compound  system  theory  remark  IR intensity per cell with the field normal to the surface [km/mol]
Si(001)-(2×1) slab with the remaining surface sites passivated by hydrogen  band of the Si-Cl stretch of Cl bonded to Si (mixed with the motion of the slab's own bonds; one mode per cell) at the reacting site before the step Cl* + H* → HCl(g) (with both atoms from the first of two neighbouring top atoms that aren't dimerised (SiH-Cl and SiH-H); each site atom also has an outer H), 2.4 nm² cell  r²SCAN+rVV10  not checked against measurements; this method's intensities are noisy on Si and Ge, and weak ones by twofold or more  24
α-cristobalite SiO2(101) with 4.9 single silanols per nm²  band of the bend of OH bonded to Si (mixed with the motion of the slab's own bonds; the lower in wavenumber of 2 such; one mode per cell) at the reacting site before the step O-SiH2I* + H2O → O-SiH2(OH)* + HI (earlier: SiH2I2 binds at O-H and loses I as HI), 1.6 nm² cell  r²SCAN+rVV10  not checked against measurements; less sure, as it couples to atoms that were held  6.0